gaseous Co(CO)2(NO)(PH3), name: dicarbonyl(nitrosyl)(phosphine)cobalt | CCSD(T)//ωB97X-D3(BJ) (remark: not checked against measurements; spin-contaminated) | vertical electron affinity (VEA) 0.27 eV
gaseous V(NtBu)Cl3, name: (tert-butylimido)trichlorovanadium | ωB97M-V//ωB97X-D3(BJ) (remark: not checked against measurements) | vertical electron affinity (VEA) 2.43 eV
gaseous MnCl(CO)3, name: tricarbonylchloromanganese | CCSD(T)//ωB97X-D3(BJ) (remark: not checked against measurements; spin-contaminated) | vertical electron affinity (VEA) 1.71 eV | electron affinity E(optimized neutral) − E(optimized anion) 2.07 eV | VDE of the anion 2.34 eV
gaseous MnO2Cl, name: chlorodioxomanganese | B2GP-PLYP-D3(BJ)//ωB97X-D3(BJ) (remark: not checked against measurements; a ground state's spin is unsure; spin-contaminated; this method's vertical and adiabatic electronic energies are in an impossible order, so at least one is poor) | vertical electron affinity (VEA) 3.33 eV
gaseous Ni(O2CH), name: (formato)nickel | CCSD(T)//ωB97X-D3(BJ) (remark: not checked against measurements; this method's vertical and adiabatic electronic energies are in an impossible order, so at least one is poor) | vertical electron affinity (VEA) 0.73 eV
gaseous MoCl5(OH), name: pentachloro(hydroxo)molybdenum | ωB97M-V//ωB97X-D3(BJ) (remark: not checked against measurements) | vertical electron affinity (VEA) 4.62 eV | electron affinity E(optimized neutral) − E(optimized anion) 4.93 eV
gaseous V(NtBu)H3, name: (tert-butylimido)trihydridovanadium | ωB97M-V//ωB97X-D3(BJ) (remark: not checked against measurements) | vertical electron affinity (VEA) 1.14 eV | electron affinity E(optimized neutral) − E(optimized anion) 1.84 eV